According to B3LYP, SnSiO4 (space group Cmmm) (on the lattice of TiSiO4) has a calculated electronic band gap of 5.74 eV.
At the r2SCAN level, CuAu-I-type GaAs₀.₅Sb₀.₅ (cell parameters taken from Al₂AsSb) shows a calculated electronic band gap of 0.19 eV. Measurements on unstrained GaAs0.5Sb0.5 (alloy, F-43m) find a band gap of 0.81 eV.
According to HSE06@PBE, BaPbHfZrO6 (space group Pmmm) (+2% uniaxial strain along [010]) has a calculated electronic band gap of 4.65 eV.
According to GW (G₀W₀@LDA), CsBa2PCl2 (space group P-6m2) has a calculated electronic band gap of 2.22 eV.
According to r2SCAN, ordered Hf₀.₂₅Ti₀.₂₅Zr₀.₅O₂ (space group No. 121) ((001) in-plane biaxial strain of +1.5%) has a calculated electronic band gap of 3.82 eV.
At the HSE06 level, the cesium lead cadmium bromide Cs₂PbCdBr₆ (space group No. 25) shows a calculated electronic band gap of 1.29 eV.
According to HSE06@PBE, ordered ZnSe₀.₅Te₀.₅ (space group No. 6) has a calculated electronic band gap of 1.93 eV. When ZnSe0.5Te0.5 (alloy, F-43m) is measured, the band gap is 2.3 eV.
According to PBE, a freestanding sheet of Au₂HgS₄Si has a calculated electronic band gap of 0.95 eV.
At the HSE06@PBE level, tetragonal SiS2 (space group I-42d) shows a calculated electronic band gap of 3.83 eV.
According to PBEsol, Pb2Cd3S4Se (space group Imm2) has a calculated electronic band gap of 0.95 eV.
According to PBEsol, CoPd₃Fe₂ intermetallic (space group No. 38) has a calculated electronic band gap of 0.00 eV.
At the rev-vdW-DF2 level, GeMgO₂ (space group No. 36) (uniaxially strained by +1.5% along [010]) shows a calculated electronic band gap of 1.90 eV.
According to PBE, GeO₆Pb₂Zr (space group No. 25) has a calculated electronic band gap of 1.97 eV.
According to HSE06@PBE, the strontium zirconium lead oxide Sr₂ZrPbO₆ (space group No. 123) (cell parameters taken from Ba₂ZrPbO₆) has a calculated electronic band gap of 2.71 eV.
According to LDA, SnGeF2I2 (space group R-3m) has a calculated electronic band gap of 0.80 eV.
At the GW (G₀W₀@PBEsol) level, boron nitride (space group No. 194) ((0001) in-plane biaxial strain of +1.2%) shows a calculated electronic band gap of 5.10 eV. Measurements on unstrained BN (hexagonal, P63/mmc) find a band gap of 6.5 eV (approximate).
According to GW (G₀W₀@LDA), CaCl2-type calcium dibromide has a calculated electronic band gap of 6.81 eV.
At the GLLB-SC level, the sodium magnesium lead oxide Na₂MgPbO₄ (space group No. 119) (under 3 GPa pressure) shows a calculated electronic band gap of 2.77 eV.
At the PBEsol level, ordered W₀.₅Mo₀.₅O₃ (space group No. 25) ((010)-plane biaxial strain: +2%, cell clamped out of plane) shows a calculated electronic band gap of 0.16 eV.
At the WC level, Ge15Si (space group Pm) (at 2 GPa) (remark: doubtful: the gap is so narrow that the bands may be crossed or inverted) shows a calculated electronic band gap of 0.02 eV.
According to HSE06, ordered In₀.₅Al₀.₅P₀.₅As₀.₅ (space group No. 156) has a calculated electronic band gap of 1.49 eV.
According to PBE0@PBE, calcite-type cadmium(II) carbonate has a calculated electronic band gap of 5.18 eV.
According to PBE, thallium pyrovanadate (space group No. 164) (uniaxially strained by +2% along [11̄00]) has a calculated electronic band gap of 2.59 eV.
According to HSE06@PBE, B3PAs2 (space group Imm2) (+1.6% biaxial strain in the (100) plane) has a calculated electronic band gap of 1.68 eV.
At the LDA level, PbGePBr (space group Pmn21) shows a calculated electronic band gap of 0.40 eV.
According to r2SCAN, Al₃As₂Sb (space group No. 156) (+2.25% shear, axes [112̄0] and [11̄00]) has a calculated electronic band gap of 0.90 eV.
According to HSE06, Pb3Hf2SnO9 (space group Pm) (on the lattice of Pb3Ti2SnO9) has a calculated electronic band gap of 3.74 eV.
At the HSE06@PBE level, BaBiFS₂ (space group No. 129) (cell parameters taken from SrBiS₂F) shows a calculated electronic band gap of 1.15 eV.
According to PBE, the strontium niobium ruthenium oxide Sr₃NbRu₂O₉ (space group No. 65) ((001) in-plane biaxial strain of +2%) has a calculated electronic band gap of 0.00 eV.
At the r2SCAN level, Mn3Ga (space group P21/m) shows a calculated electronic band gap of 0.00 eV. As measured, Mn3Ga (tetragonal DO22, I4/mmm) has a band gap of 0 eV (a metal, no gap).
At the GW (G₀W₀@LDA) level, SrTiO3 (space group P4mm) (+1.6% biaxial strain in the (001) plane) shows a calculated electronic band gap of 3.28 eV. In the lab, unstrained SrTiO3 (Pm-3m) shows a band gap of 3.2 eV (bulk).
At the TPSS level, C₆Si₅Sn (space group No. 156) (uniaxially strained by +4.5% along [0001]) shows a calculated electronic band gap of 0.47 eV.